Calculated properties

formula	system	functional	remark	bond-averaged F–Zn ICOHP for added F with 3-fold Zn coordination and at least one bonded Zn more than 0.6 Å above it [eV]	bond order (ICOBI) averaged over the bonds from added F to its Zn neighbours (3 bonded, one or more over 0.6 Å higher than the F)
a rearranged form of fluorinated wurtzite ZnO(10-10), with F, after replacing 3.0 O per nm² by 2 F each	1.34 nm² cell	r²SCAN+rVV10	a rebuilt layer, which a real surface needn't reach; from a provisional projection	-1.08	0.11